Computed values

* Ga$_{2}$AlP$_{2}$Sb in Cm: DFT-PBEsol atomic volume 22.7 Å³ per atom
* Ca3RhIn3Ge2, (10-10) film, about 13 Å thick (on the ordered crystal's own axes), with Ba for the outermost Ca: DFT-PBEsol mean nearest-neighbour (NN) spacing 2.866 Å, thickness between the outermost atoms 12.26 Å, substituent–host nearest-neighbor distance in the film 3.190 Å
* (001) Ta$_{4}$SiSe$_{8}$ surface in F$\bar{4}$3m, film 15.5 angstroms in thickness: rVV10 electron work function 4.27 eV
* Ag$_{4}$Al$_{3}$ in R3: SOGGA atomic volume 15.9 Å³ per atom